First-principles data

DFT-HSE06 predicts that intermetallic IrCuZnAl [I-4m2] has a bulk modulus of 169 GPa.
PET-OMAD-S (machine-learned potential) predicts that intermetallic Mg2AuAg [P4/mmm] has a bulk modulus of 77 GPa.
DFT-PBEsol predicts that CuGaHg2S2Te2 [P1] has a bulk modulus of 58 GPa.
DFT-PBEsol predicts that intermetallic Zr2Zn2GaAl [P-6m2] has a bulk modulus of 120 GPa.
PET-OMat-S (machine-learned potential) predicts that intermetallic Nb2CoPd3 [C2] has a bulk modulus of 175 GPa.
MACE-MPA-0+D3(BJ) (machine-learned potential) gives the silver zinc mercury iodide AgZnHgI5 [P1] a bulk modulus of 10 GPa.
PET-OMAD-S (machine-learned potential) predicts that the hafnium zirconium tantalum silicide HfZrTa2Si2 [I4mm] has a bulk modulus of 155 GPa.
r²SCAN+D3(BJ) predicts that the rhenium platinum molybdenum sulfide RePtMo2S8 [P-6m2] has a bulk modulus of 52 GPa.
DFT-r2SCAN predicts that the manganese chromium telluride MnCr2Te4 [P-1] has a bulk modulus of 46 GPa.
DFT-PBEsol predicts that hcp Ru has a bulk modulus of 349 GPa. In the lab, it shows a bulk modulus of 320.8 GPa (298 K, isothermal).
DFT-PBEsol gives the barium copper silver germanide Ba2CuAgGe6 [Amm2] a bulk modulus of 67 GPa.
DFT-PBEsol gives Te [P3_121] (at a pressure of 2 GPa) a bulk modulus of 51 GPa. Experiment gives Te (P3121) at ambient pressure a bulk modulus of 23.3 GPa (298 K).